Calculated properties

Within harmonic transition-state theory on rev-vdW-DF2, the reaction SiH4* → SiH3* + H* on Si-terminated TaSi2(10-12) precovered with 17.7 Ta per nm² (1.53 nm² cell) (remark: this method missed its lab check on clean surfaces' barriers; the layer has a lower arrangement that the search missed) is found to have a log10 of the reaction probability per incident gas molecule at 300 °C of 0.0. Within harmonic transition-state theory on rev-vdW-DF2, the reaction CH3CH2I* → CH3CHI* + H* on Ru(0001) precovered with 5.9 CH3 per nm² (1.02 nm² cell) (remark: this method missed its lab check on clean surfaces' barriers; the barrier may be too high, as the path starts above the reactants' lowest state; any barrier to entering the layer is left out) is found to have a decadic logarithm of the reactive sticking coefficient at 300 °C in the absence of blocking by the layer of -4.2. Within harmonic transition-state theory on RPBE//rev-vdW-DF2, the reaction CH3CH(CH3)OH* → CH3CH(CH2)OH* + H* on Ir(111) precovered with 1.9 (EtCp) per nm² (1.61 nm² cell) (remark: any barrier to entering the layer is left out; may be too fast, as any rise to the separated fragments isn't counted) is found to have a decadic logarithm of the reactive sticking coefficient at 300 °C in the absence of blocking by the layer of -16.8. the surface reaction SiHCl3* → SiCl3* + H* on silicon-terminated tetragonal MoSi2(112) precovered with 4.0 N(CH3)2/nm² (surface cell area 1.24 nm²) was studied in harmonic transition-state theory on RPBE//rev-vdW-DF2 (remark: the barrier may be too low, as DFT didn't follow the whole path; may be too fast, as any rise to the separated fragments isn't counted), where its decadic logarithm of the reactive sticking coefficient at 300 °C in the absence of blocking by the layer equals -17.7. Within harmonic transition-state theory on RPBE//rev-vdW-DF2, the dissociation of adsorbed MoO2I2 into adsorbed MoO2I and I on NH-precovered Mo(321) (12.6 NH per nm²) (surface cell area 1.11 nm²) (remark: may be too fast, as any rise to the separated fragments isn't counted) is found to have a decadic logarithm of the reactive sticking coefficient at 300 °C in the absence of blocking by the layer of 0.0. the reaction Cu(P(CH3)3)(acac)* → Cu(P(CH3)3)* + acac* on Al-terminated θ-CuAl2(001) precovered with 16.4 H per nm² (1.83 nm² cell, acac: acetylacetonate) was studied in harmonic transition-state theory on RPBE//rev-vdW-DF2 (remark: the surface itself rearranges; the layer rearranges into a higher form than its reference, and a lower one may exist; may include a further rebuilding of the surface; may be too fast, as any rise to the separated fragments isn't counted; further bonds break past the saddle), where its decadic logarithm of the reactive sticking coefficient at 300 °C in the absence of blocking by the layer equals -15.4. Within harmonic transition-state theory on optB88-vdW//rev-vdW-DF2, the reaction SiH3N(CH3)2* → N(CH3)2* + SiH3* on Ni-terminated δ-Ni2Si(100) (axes b < a < c) precovered with 3.8 N(CH3)2 per nm² (1.05 nm² cell) (remark: the same calculation in rev-vdW-DF2 missed its lab check on clean surfaces' barriers; the barrier may be too high, as the path starts above the reactants' lowest state; the layer rearranges into a higher form than its reference, and a lower one may exist; may be too fast, as any rise to the separated fragments isn't counted) is found to have a decadic logarithm of the reactive sticking coefficient at 300 °C in the absence of blocking by the layer of -13.2. the reaction SiH3N(CH3)2* → SiH2N(CH3)2* + H* on Co/Si-terminated CoSi(100) precovered with 3.2 Me-amd per nm² (1.56 nm² cell, Me-amd: N,N'-dimethylacetamidinate) was studied in harmonic transition-state theory on r2SCAN+rVV10//rev-vdW-DF2 (remark: the same calculation in rev-vdW-DF2 missed its lab check on clean surfaces' barriers; the layer has a lower arrangement that the search missed; any barrier to entering the layer is left out; the slab's lower magnetic state isn't used; may be too fast, as any rise to the separated fragments isn't counted), where its decadic logarithm of the reactive sticking coefficient at 300 °C in the absence of blocking by the layer equals -0.6. Within harmonic transition-state theory on optB88-vdW//rev-vdW-DF2, the elementary step SiH3CH3* → CH3* + SiH3* on the Si-terminated tetragonal WSi2(112) slab bearing 18.5 W per nm² (surface cell area 1.24 nm²) (remark: the same calculation in rev-vdW-DF2 missed its lab check on clean surfaces' barriers; the layer is metastable; only an estimate, as no saddle converged; further bonds break past the saddle) is found to have a log10 of the reaction probability per incident gas molecule at 300 °C of 0.0. Within harmonic transition-state theory on r2SCAN+rVV10//rev-vdW-DF2, the AlI3* → AlI2* + I* step on Al/Ni-terminated NiAl(110) carrying 3.0 preadsorbed N,N'-dimethylacetamidinate (Me-amd) ligands per nm² (1.64 nm² cell, Me-amd: N,N'-dimethylacetamidinate) (remark: the same calculation in rev-vdW-DF2 missed its lab check on clean surfaces' barriers; any barrier to entering the layer is left out; no saddle, as the path falls straight to the products; may be too fast, as any rise to the separated fragments isn't counted) is found to have a decadic logarithm of the reactive sticking coefficient at 300 °C in the absence of blocking by the layer of 0.0. Within harmonic transition-state theory on r2SCAN+rVV10//rev-vdW-DF2, the reaction Rh(hfac)(CO)2* → Rh(CO)2* + hfac* on Rh(111) precovered with 10.2 Si per nm² (1.57 nm² cell, hfac: hexafluoroacetylacetonate) (remark: the same calculation in rev-vdW-DF2 missed its lab check on clean surfaces' barriers; the slab's lower magnetic state isn't used; may be too fast, as any rise to the separated fragments isn't counted) is found to have a log10 of the reaction probability per incident gas molecule at 300 °C of 0.0. H2O* dissociation into OH* and H* on Si-terminated Mo3Si(110) with 17.7 preadsorbed O atoms per nm² (surface cell area 1.35 nm²) was studied in harmonic transition-state theory on rev-vdW-DF2 (remark: this method missed its lab check on clean surfaces' barriers; the layer has a lower arrangement that the search missed; the barrier may be far too high, as the path may not begin at the reactant's lowest pose; the surface itself rearranges; counts from the reactant's rearranged layer; the top may be too high, as its layer is in a higher form than the reactant's; may include a further rebuilding of the surface; only an estimate, as no saddle converged; may be too fast, as any rise to the separated fragments isn't counted), where its decadic logarithm of the reactive sticking coefficient at 300 °C in the absence of blocking by the layer equals -10.6. the reaction Co(iPr-amd)2* → Co(iPr-amd)* + iPr-amd* on Si-terminated CoSi2(111) precovered with 6.1 H per nm² (1.49 nm² cell, iPr-amd: N,N'-diisopropylacetamidinate) was studied in harmonic transition-state theory on r2SCAN+rVV10//rev-vdW-DF2 (remark: the same calculation in rev-vdW-DF2 missed its lab check on clean surfaces' barriers; the barrier may be far too high, as the path may not begin at the reactant's lowest pose; a lower path may have been missed; any barrier to entering the layer is left out; may be too fast, as any rise to the separated fragments isn't counted; may be bound too weakly, as this method favours another spin), where its decadic logarithm of the reactive sticking coefficient at 300 °C in the absence of blocking by the layer equals -2.4. the reaction Al(N(CH3)2)3* → Al(N(CH3)2)2* + N(CH3)2* on Al-terminated RuAl(100) precovered with 5.0 Cl per nm² (1.61 nm² cell) was studied in harmonic transition-state theory on r2SCAN+rVV10//rev-vdW-DF2 (remark: the same calculation in rev-vdW-DF2 missed its lab check on clean surfaces' barriers; the layer rearranges into a higher form than its reference, and a lower one may exist; any barrier to entering the layer is left out; may be too fast, as any rise to the separated fragments isn't counted), where its decadic logarithm of the reactive sticking coefficient at 300 °C in the absence of blocking by the layer equals 0.0. Within harmonic transition-state theory on RPBE//rev-vdW-DF2, the reaction Ti(N(CH3)2)2Cl2* → Ti(N(CH3)2)Cl2* + N(CH3)2* on Si-terminated C54-TiSi2(111) precovered with 13.9 H per nm² (surface cell area 1.36 nm²) (remark: the surface itself rearranges; the layer rearranges into a higher form than its reference, and a lower one may exist; may include a further rebuilding of the surface; getting through the layer probably has a higher barrier; may be too fast, as any rise to the separated fragments isn't counted) is found to have a decadic logarithm of the reactive sticking coefficient at 300 °C in the absence of blocking by the layer of -27.0. Within harmonic transition-state theory on RPBE//rev-vdW-DF2, SiHCl3* → SiHCl2* + Cl* on NiSi(111) (Ni/Si-terminated) with 0.6 nm⁻² of preadsorbed 1,4-diisopropyl-1,4-diazabutadiene (1.54 nm² cell, iPr-dad: 1,4-diisopropyl-1,4-diazabutadiene) (remark: the path may rise further; any barrier to entering the layer is left out; only an estimate, as no saddle converged) is found to have a decadic logarithm of the reactive sticking coefficient at 300 °C in the absence of blocking by the layer of -10.5. Within harmonic transition-state theory on RPBE//rev-vdW-DF2, the reaction IrCl(CO)3* → Ir(CO)3* + Cl* on Si-terminated IrSi(011) (axes b < a < c) precovered with 7.6 CH3 per nm² (surface cell area 1.57 nm²) (remark: the saddle has no imaginary mode on a rigid slab; the surface itself rearranges; the layer rearranges into a higher form than its reference, and a lower one may exist; may be too fast, as any rise to the separated fragments isn't counted) is found to have a decadic logarithm of the reactive sticking coefficient at 300 °C in the absence of blocking by the layer of -38.8.